Calculated properties

At the r2SCAN level, Pd4Pt4In (I4/mmm) shows a width of the photon-energy range with hyperbolic dispersion of 0.00 eV and an interband ε_2 averaged over 800–2500 nm of 55. According to r2SCAN, GdRu3B2 (P6/mmm) has a width of the photon-energy range with hyperbolic dispersion of 0.00 eV and an interband ε_2 averaged over 800–2500 nm of 43.